formula  symmetry  case  functional  remark  result
Pd$_{2}$Si  P$\bar{6}$2m  migration of the Ge interstitial  optB86b-vdW on r2SCAN geometries  not checked against measurements  diffusion barrier along [001] 3.08 eV; upper bound on the migration barrier for three-dimensional diffusion 3.77 eV; dissolution energy of Ge at the rate-limiting saddle point (reference: bulk germanium) 3.42 eV
AlN(10-10), with one NH2 on each top Al and one H on each top N  -  band of the wag of NH2 bonded to Al (mixed with the bend of NH bonded to Al and Mo; the lower in wavenumber of 2 such; one mode per cell) at the reacting site after the step N-H* + MoO2Cl2 → N-MoO2Cl* + HCl, 0.9 nm² cell  r2SCAN+rVV10  the product may have lower forms; less sure, as it couples to atoms that were held  participation of the named motion in the band 44 %
substitutional Ru on one Al site 2.9 Å below the Al-terminated NiAl(100) surface  -  -  BEEF-vdW on rescaled rev-vdW-DF2 geometries  the same calculation in rev-vdW-DF2 missed its lab check on pure metals  solute segregation energy (zero at the corresponding site 5.7 Å deep, negative where this site is more stable) -0.69 eV
BN  -  knocked-on nitrogen atom, hexagonal BN structure, bonded to 3 B, 192-atom cell at 0 K, at r2SCAN+rVV10's lattice, kicked along [1 -0.27 -0.73 -0.74], 64° from pointing at a bonded neighbour, on a line that passes 0.7 Å from the B atom 4.0 Å ahead, one trajectory after a recoil of 29.7 eV  r2SCAN molecular dynamics  -  final N$_{vac}$(B) 0.00; final N$_{vac}$(N) 1; residual misplaced atom count (interstitial, shifted or anti-site) 2; number of same-species replacements 0.00; final displacement of the primary knock-on atom 2.5 Å
HNEtMe adsorbed on Si(111), with one H on each top Si atom  -  coverage 0.87 per nm², intact  r2SCAN+rVV10  not checked against measurements  electronic adsorption energy ΔE$_{ads}$, exothermic negative -0.27 eV
reaction ScI3* + SiCl3* → ScI2* + SiCl3I* on Sc/Si-terminated ScSi(010) (axes c < a < b)  -  -  harmonic transition-state theory on rev-vdW-DF2  this method missed its lab check on barriers; close to its periodic image, so may depend on the cell's size; only an estimate, as no saddle converged; a reactant or product has no intact minimum; further bonds break past the saddle  log10 of the forward reaction rate per site in s⁻¹ at unit coverages and 200 °C 5.7; log10 of the forward reaction rate per site in s⁻¹ at unit coverages and 300 °C 6.9; log10 of the forward reaction rate per site in s⁻¹ at unit coverages and 400 °C 7.7
perovskite BaTiO3 with 2 Nd for Ba and 1 Ba vacancy in 8 formula units  -  lowest arrangement found, stress-free, space group P4mm, pseudocubic axes a ≤ b ≤ c, single domain at 0 K and fixed strain  DFT-LDA  the same calculation in r2SCAN+rVV10 missed its lab check; a very soft mode makes the permittivity uncertain along one axis; the cell is polar, so this may be a frozen ferroelectric's response  isotropic average of the static dielectric tensor 370; zero-frequency relative permittivity along a 520; static dielectric constant along b 520; static dielectric tensor component ε$_{cc}$ 73.9
zinc-blende CdTe  F$\bar{4}$3m  Pd$_{\mathrm{Cd}}$ center, net spin 3 μB at charge +1 and 2 μB at charge 0  HISS  such values missed their lab check  lattice relaxation energy in charge state +1, starting from the relaxed structure of charge state 0 0.21 eV; HR factor, q = +1, starting at the q = 0 geometry 24; effective phonon frequency ħΩ for charge state +1 in the +1/0 configuration coordinate diagram 8 meV; lattice relaxation energy in charge state 0, starting from the relaxed structure of charge state +1 0.24 eV; HR factor, q = 0, starting at the q = +1 geometry 26; effective phonon frequency ħΩ for charge state 0 in the +1/0 configuration coordinate diagram 8 meV
reaction Hf(CH3O)(MeCp)2(NH2)* + H* → Hf(MeCp)2(NH2)* + CH3OH* on Hf/N-terminated HfN(100)  -  -  harmonic transition-state theory on r2SCAN+rVV10//rev-vdW-DF2  the same calculation in rev-vdW-DF2 missed its lab check on barriers; the barrier may be too low, as DFT didn't follow the whole path; the barrier may be far too high, as the path may not begin at the reactant's lowest pose  log10 of the forward reaction rate per site in s⁻¹ at unit coverages and 200 °C -24.2; log10 of the forward reaction rate per site in s⁻¹ at unit coverages and 300 °C -17.6; log10 of the forward reaction rate per site in s⁻¹ at unit coverages and 400 °C -13.0; log10 of the reverse reaction rate per site in s⁻¹ at unit coverages and 300 °C 1.4
initially bare tetragonal SrTiO3(001), TiO2-ended, after adsorbing 9.9 HF per nm²  -  reaction HF(g) → HF(surface, split or whole), 1.21 nm² cell  RPBE//r2SCAN+rVV10  not checked against measurements; a rebuilt layer, which a real surface needn't reach  average ΔE of reaction over the coverage range from zero to the present coverage -1.18 eV; incremental reaction energy, averaged from 7.4 per nm² up to this coverage -0.80 eV
Au  Fm-3m  in shear on (111) along [1-10], other stresses relaxed  RPBE  the same calculation in r2SCAN missed its lab check; so low a stress is rough, and there may be a later peak  ideal shear strength (ISS) taken as the first peak in true stress 0.60 GPa
clean C54 TiSi$_{2}$(001) surface  -  Si atom (bonded to H and 3 N) of intact adsorbed SiH(NMe2)3, coverage 0.64 per nm²  RPBE ΔSCF on r2SCAN+rVV10 geometries  its lab check passed, but had no case like this; the thin slab distorts; the surface is metastable, as it has a lower form; the hole is probably overscreened in this small cell  Si 2p3/2 binding energy (referenced to the Fermi level, calibrated to one measured line) 101.94 eV; XPS chemical shift of Si 2p3/2 from the substrate component 2.86 eV
β-Si$_{3}$N$_{4}$  P6$_{3}$/m  Hg$_{\mathrm{Si}}$ center, charge -1, spin 1/2, about Cs symmetry, nucleus: Si with 4 N at 1.69 to 1.73 Å, 1.69 Å from the atom with the most spin  r2SCAN on HSE06 geometries  -  site spin magnetisation (Voronoi-cell integration) 0.004 electrons
2H-WSe$_{2}$  -  Ta$_{\mathrm{W}}$-O$_{\mathrm{Se}}$ pair, 2H polytype, at the measured lattice, charge -1, Cs symmetry, local vibrational mode: the 2nd highest of 4  r2SCAN meta-GGA  -  Δω$_{harm}$ (¹⁶O → ¹⁸O at the defect O) -26.7 cm-1
monoclinic ZrO$_{2}$  -  Y$_{\mathrm{Zr}}$-C$_{\mathrm{O}}$ pair, charge +3, at a 3-fold site of O, C1 symmetry, local vibrational mode: the 3rd highest of 3  r2SCAN meta-GGA  its lab check passed, but had no case like this  harmonic wavenumber 859 cm-1; harmonic LVM frequency (defect carbon as ¹³C instead of ¹²C) 854 cm-1
a bilayer of GaSe-type GaInS2 (S-Ga-In-S from the bottom) on HfSe2 in AbC AccA stacking  -  sites lettered from the bottom, anions in capitals, strained to a common lattice  rev-vdW-DF2  not checked against measurements; sensitive to the choice of valence shells  interlayer distance between facing atomic planes 3.079 Å